Calculated properties

| Compound | Space group | System | Functional | Remark | Spin polarisation near the Fermi level [%] |
|---|---|---|---|---|---|
| InNi3 | P63/mmc | point defect Ca_In, 1/6 substitution | GGA-PBEsol | doubtful: the average over energy may be far from the value at the Fermi level itself, and can even change the other way | -22.52 |